{"formula": "Ca8Ge7VO24", "sg": "P-1, triclinic", "xc": "r2SCANh", "remark": "the magnetic order is undecided", "largest atomic moment [μB]": 0.78, "magnetisation [T]": 0.03, "lead of parallel spins over the best other order [meV per magnetic atom]": 0.0}
{"formula": "BaO3", "sg": "Aea2, orthorhombic", "xc": "HSE06 with spin-orbit coupling where it matters, at 300 K", "density-of-states mass of the electrons in HSE06 [mₑ]": 1.16}
{"formula": "K2Ca2Si2O7", "sg": "P-31m", "case": "neutral Si vacancy", "xc": "r2SCAN meta-GGA", "change of the net moment by a vacancy [μB]": 0.00}
{"formula": "Hf3SnO8", "sg": "P2", "case": "(11-1) surface", "xc": "r2SCAN meta-GGA", "surface energy [J/m²]": 1.5}